Calculated properties

MACE-MPA-0 (machine-learned potential) run on cubic MoO12Te3 in Im-3m finished: lowest zone-center optical phonon frequency (negative if imaginary) = -171.1 cm-1